Calculated properties

When Ag at the bcc Mo Σ5 (310)[001] symmetric tilt GB (one solute atom per 0.78 nm²) is calculated with DFT (r2SCAN) (remark: not checked against measurements), the free-surface segregation energy from a substitutional site in bulk Mo (negative if bound) (solute at its most stable site on either fracture surface) is -2.53 eV. When P at the Mo(110)/TiN(111) coincidence interface with N-terminated TiN (one solute atom per 0.98 nm², matched at 14:13 surface cells, rotated by 0.8°, TiN strained by 0.2% and -2.7%) is calculated with DFT (r2SCAN) (remark: not checked against measurements; an idealized interface, with no sites tried inside the TiN; the fracture surfaces are metastable), the free-surface segregation energy from a substitutional site in bulk Mo (negative if bound) (solute on the TiN fracture surface) is -2.21 eV. When Mg segregant at the coincidence interface between Mo(110) and β-Si$_3$N$_4$(0001) (one solute atom per 1.05 nm², matched at 15:2 surface cells, rotated by 19.5°, Si3N4 strained by 3.6% and 1.5%) is calculated with DFT (r2SCAN) (remark: not checked against measurements; an idealized interface, with no sites tried inside the Si3N4; the fracture surfaces are metastable), the free-surface segregation energy from a substitutional site in bulk Mo (negative if bound) (solute on the Mo fracture surface) is -1.24 eV.